{"formula": "HfO2 (amorphous, 6.7 surface F per nm²)", "case": "O atom (bonded to H and O, and to Hf of the surface; donating an H bond to F; one of 2 alike) of intact adsorbed H2O2, adsorption density 0.84 nm⁻²", "xc": "HSE06 ΔSCF on r²SCAN+rVV10 geometries", "remark": "its lab check passed, but had no case like this; one small patch, and a learned potential made the glass; the surface is metastable, as it has a lower form; a bond of the surface opens; less sure, as electrons probably drifted into a level that the hole pulls down", "BE(O 1s) relative to E_vac of the surface prior to adsorption (single-line experimental calibration) [eV]": 540.92, "O 1s chemical shift referenced to the substrate's own O 1s line [eV]": 5.29}